Simulation summary

At the DD-PBE0 on HSE06 geometries level, As on N's site next to Mn on Ga's site in wurtzite GaN (space group P63mc) (charge 0, spin 2, about C3v symmetry, nucleus: N with 4 Ga at 1.99 to 2.01 Å, 2.54 Å from the atom with the most spin) shows an a_iso(¹⁴N) of 1.48 MHz, a dipolar hyperfine coupling T of ¹⁴N (A∥ = A_iso + 2T) of 0.19 MHz, a quadrupolar coupling constant CQ for nitrogen-14 of 0.54 MHz and a site spin magnetisation (Voronoi-cell integration) of 0.018 electrons.
At the DD-PBE0 on HSE06 geometries level, Be on B's site next to Be on B's site in h-BN (space group P63/mmc) (at the measured lattice, charge -1, spin 1/2, about C2 symmetry, nucleus: N with 2 B at 1.41 Å and 1 Be at 1.56 Å, 2.59 Å from the atom with the most spin, mean of 2 alike) shows an a_iso(¹⁴N) of 6.18 MHz, a dipolar hyperfine coupling T of ¹⁴N (A∥ = A_iso + 2T) of 2.57 MHz, a quadrupolar coupling constant CQ for nitrogen-14 of -1.87 MHz and a site spin magnetisation (Voronoi-cell integration) of 0.042 electrons.
According to r²SCAN on HSE06 geometries, the vacancy–scandium complex (VAl–ScAl) in AlN (charge -1, spin 1, about Cs symmetry, nucleus: N with 4 Al at 1.88 to 1.90 Å, 2.9 Å from the atom with the most spin, mean of 2 alike) (remark: in a test radical the isotropic part was over 25% off the all-electron value) has an a_iso(¹⁴N) of 2.19 MHz and a dipolar hyperfine coupling T of ¹⁴N (A∥ = A_iso + 2T) of 1.13 MHz.
According to r²SCAN on HSE06 geometries, a chromium substitutional on silicon (CrSi) in N2OSi2 (space group Cmc2_1) (charge -1, spin 3/2, about C1 symmetry, nucleus: N with 2 Si at 1.67 to 1.68 Å and 1 Cr at 1.91 Å, 1.91 Å from the atom with the most spin) (remark: in a test radical the isotropic part was over 25% off the all-electron value) has an a_iso(¹⁴N) of -3.23 MHz and a dipolar hyperfine coupling T of ¹⁴N (A∥ = A_iso + 2T) of 0.57 MHz.
At the r²SCAN on HSE06 geometries level, a rhodium substitutional on silicon (RhSi) in β-N4Si3 (charge 0, spin 1/2, about Cs symmetry, nucleus: N with 2 Si at 1.73 Å and 1 Rh at 2.00 Å, 2.0 Å from the atom with the most spin) (remark: in a test radical the isotropic part was over 25% off the all-electron value) shows an a_iso(¹⁴N) of 2.83 MHz and a dipolar hyperfine coupling T of ¹⁴N (A∥ = A_iso + 2T) of 3.78 MHz.